First-principles data

At the ωB97M-V//r2SCAN+rVV10 level, H2O adsorbed on a full inhibitor layer of HCOOH (bound by HCOOH + OH* → CHO2* + H2O; 4.1 per nm²) on OH-terminated amorphous SiO2 (4.1 OH nm⁻²) (1.45 nm² cell) (remark: r2SCAN+rVV10 missed its lab check on layers' densities and losses; one patch of a glass that a learned potential made; the reference surface relaxed to a lower form; the slab has a lower form) shows an adsorption energy of the intact molecule, negative when bound of -0.54 eV.
According to optB88-vdW//r2SCAN+rVV10, SiCl4 adsorbed on amorphous Si3N4 surface with 4.3 NH2 nm⁻² and 4.3 NH nm⁻² (1.16 nm² cell) (remark: not checked against measurements; includes a surface proton's move; one patch of a glass that a learned potential made; the slab has a lower form) has an adsorption energy of the intact molecule, negative when bound of -1.16 eV.
At the rev-vdW-DF2//r2SCAN+rVV10 level, tetrakis(ethylmethylamido)hafnium adsorbed on a full inhibitor layer of aniline (bound by aniline → C6H6N* + ½ H2; 2.0 per nm²), less one molecule per cell, on clean (110) facet of W (1.48 nm² cell) (remark: not checked against measurements) shows an adsorption energy of the intact molecule, negative when bound of -1.55 eV.
According to optB88-vdW//r2SCAN+rVV10, tetrakis(dimethylamido)hafnium adsorbed on a full inhibitor layer of trimethylamine (bound by NMe3 → C3H8N* + ½ H2; 3.2 per nm²) on clean (0001) facet of Ru (1.57 nm² cell) (remark: not checked against measurements) has an adsorption energy of the intact molecule, negative when bound of -0.95 eV.